Pd₃CoMn₂ [Cmmm]
functional: DFT-r2SCAN
calculated band gap: 0.00 eV

SnAuSb [P2₁3], +3% (001) biaxial strain, out-of-plane dimension fixed
functional: DFT-HSE06
calculated band gap: 0.00 eV

Zn₈Pt [I4/mmm], lattice parameters set to PtPd₈ values
functional: DFT (LDA)
calculated band gap: 0.00 eV

Cu₆MnTa [P4/mmm]
functional: DFT-PBEsol
calculated band gap: 0.00 eV

ZnNi₄Sc [F4̄3m]
functional: PBEsol+SOC
calculated band gap: 0.00 eV

InCdRbI₄Br₂ [C2]
functional: DD-RSH-CAM
calculated band gap: 4.04 eV

VMo₂S₃Se₃ [Cm]
functional: r²SCAN+D3(BJ)
calculated band gap: 0.00 eV

ZnCoTi₂ [P4/mmm]
functional: r²SCAN+rVV10
calculated band gap: 0.00 eV

SnCa₂Te₅ [Cm], lattice parameters set to Ba₂SnTe₅ values
functional: DFT-r2SCAN
calculated band gap: 0.00 eV

eta-Sn₄Au [Ccce]
functional: revTPSS
calculated band gap: 0.00 eV

Pb2MgS3 [I4/mmm], on the lattice of Pb2CdS3
functional: DFT-PBEsol
calculated band gap: 1.07 eV

RbAs₄N₃O₆ [P6/mmm]
functional: DD-r²SCANH
calculated band gap: 5.42 eV